Calculated properties

| Formula | System | Method | Remark | Result |
|---|---|---|---|---|
| bare InP (001) slab with a mixed-dimer 2×4 reconstruction | reaction AsH2C(CH3)3(g) → AsHC(CH3)3* + H* (dissociative adsorption; AsHC(CH3)3 goes to the In atom and H to the P atom) at the two atoms of one dimer (bare In and bare P), 2.77 nm² cell | r²SCAN+rVV10 | not checked against measurements | E_ads before reaction (negative = bound) -0.91 eV; product energy referenced to the separated reactants -1.14 eV |
| bare Si0.5Ge0.5(100), with buckled dimers (p(2×2)) | Si atom (in H2ISi; bonded to 2 H and I, and to Ge of the surface) of reacted SiH2I2 (split into H2ISi (on Ge and Si) and I (on Si)), coverage 0.82 per nm² | HSE06 ΔSCF on r²SCAN+rVV10 geometries | its lab check passed, but had no case like this; one random arrangement of the alloy; other products may be lower; less sure, as electrons probably drifted into a level that the hole pulls down | Si 2p3/2 core-level binding energy (CLBE, from the surface's pre-adsorption vacuum level, aligned to one measured peak) 105.94 eV; E_B(Si 2p3/2) − E_B(substrate Si 2p3/2) 1.71 eV |